Formula  Space group  Functional  Remark  Enthalpy of mixing ΔH_mix from the Fd-3m end members SiO2 and SnO2 [meV atom⁻¹]
tetragonal ordered Sn0.75Si0.25O2  P-4m2, No. 115  rigid-ion Morse (force field)  doubtful: the cell and its end members may not have kept one structure  24.32